Crystal, Symmetry, Theory, Remark, Result
HfCrNbN3, "I4mm, #107", PET-OMat-S (machine-learned potential), -, elastic stiffness c11 403.8 GPa; elastic stiffness c12 185.7 GPa; elastic stiffness c13 139.2 GPa; elastic stiffness c33 374.2 GPa; elastic stiffness c44 -339.8 GPa
NiSnC, F-43m, MACE-MPA-0 (machine-learned potential), -, elastic stiffness c11 96.74 GPa; elastic stiffness c12 121.6 GPa; elastic stiffness c44 -51.77 GPa
sodium monoxide (Na2O), "Pn-3m, #224", MACE-MPA-0 (machine-learned potential), -, elastic stiffness c11 21.04 GPa; elastic stiffness c12 34.04 GPa; elastic stiffness c44 8.45 GPa
CoRu, "Pm-3m, #221", DFT (PBE), doubtful: the cell is unstable against strain in DFT, elastic stiffness c11 166.0 GPa; elastic stiffness c12 281.0 GPa; elastic stiffness c44 165.8 GPa
lithium aluminum tetrabromide (LiAlBr4), "P-4m2, #115", PBE+D3(BJ), doubtful: the cell is unstable against strain in DFT, elastic stiffness c11 -18.21 GPa; elastic stiffness c12 115.1 GPa; elastic stiffness c13 23.91 GPa; elastic stiffness c33 29.80 GPa; elastic stiffness c44 -348.4 GPa
ScInGe, F-43m, DFT (PBE), doubtful: the cell is unstable against strain in DFT, elastic stiffness c11 16.73 GPa; elastic stiffness c12 60.15 GPa; elastic stiffness c44 -27.72 GPa
VNbSiN, R3m, PET-OMat-S (machine-learned potential), -, elastic stiffness c11 202.7 GPa; elastic stiffness c12 136.7 GPa; elastic stiffness c13 172.2 GPa; elastic stiffness c33 260.3 GPa; elastic stiffness c44 -1.51 GPa
NaBaIn3P4, "P-43m, #215", MACE-MPA-0+D3(BJ) (machine-learned potential), -, elastic stiffness c11 54.51 GPa; elastic stiffness c12 40.45 GPa; elastic stiffness c44 -5.87 GPa